compound & symmetry & method & result \\
\hline
Ca$_{4}$Ag$_{2}$ZnGa & No. 166 & r2SCAN & interband contribution to ε$_{2}$ at 0.5 eV 124; interband contribution to ε$_{2}$ at 0.75 eV 26; interband contribution to ε$_{2}$ at 1 eV 9.3; interband contribution to ε$_{2}$ at 1.25 eV 5.4; interband contribution to ε$_{2}$ at 1.5 eV 4.1; interband contribution to ε$_{2}$ at 2 eV 3.6 \\
CaGa$_{6}$Al$_{2}$ & No. 71 & r2SCAN & ω$_{p}$ 5.43 eV; square root of the mean-square Fermi velocity 8.66 ×10⁵ m/s; λ × ρ$_{0}$ 15.4 ×10⁻¹⁶ Ω m²; lowest free-carrier plasma energy 4.59 eV; maximum plasma energy ħω_p 6.11 eV; ρ × λ (best axis) 12.7 ×10⁻¹⁶ Ω m² \\
ScZr$_{3}$Sn$_{2}$ & No. 115 & r2SCAN & per-atom electron population of the occupied Sc(3d) states 1.9; DOS-weighted average of E − E$_{F}$ over occupied Sc 3d states -1.41 eV; per-atom electron population of the occupied Zr(4d) states 3.1; DOS-weighted average of E − E$_{F}$ over occupied Zr 4d states -1.55 eV; per-atom electron population of the occupied Sn(5s) states 1.3; DOS-weighted average of E − E$_{F}$ over occupied Sn 5s states -7.84 eV \\
Tl2BaNb2O7 & C2/m & r2SCAN+rVV10 & DOS effective mass m$_{d}$* of the conduction band 1.5 m₀; conduction band effective density of states N$_{c}$ at room temperature 4.8e+19 per cm³; energy difference between the first and second conduction bands 0.07 eV; m$_{h}$ 1.1 m₀; hole DOS mass m$_{dh}$ 1.9 m₀; effective DOS N$_{v}$ (T = 300 K) 6.5e+19 per cm³ \\